{"compound": "oxygen vacancy near the a-ZrO2/a-Al2O3 interface", "system": "3.2 Å from interface 1 in a-ZrO2, coordinated by 3 Zr", "method": "r2SCAN meta-GGA", "remark": "one site in one model; shallow levels aren't counted; a lower structure may be missing", "energetically favored charge state with the Fermi level at the top of the valence band of amorphous ZrO2 [e]": 2, "stable charge q with the Fermi energy at the amorphous ZrO2 conduction-band edge [e]": 0.00}